DFT results

Q: What does LAK give for MnFr2I6 (Fm-3m)?
A: The magnetic moment is 0.33 μB/atom.

Q: What does PBEsol+SOC give for RhMn3 (Pm-3m) (+2.25% biaxial strain in the (001) plane, other dimensions held)?
A: The magnetic moment is 0.36 μB/atom.

Task: estimate the PBEsol+U+SOC result for IrErSi3 (I4mm).
Answer: magnetic moment 0.57 μB/atom

Task: estimate the AM05 result for CuNiRu (P4mm).
Answer: magnetic moment 0.08 μB/atom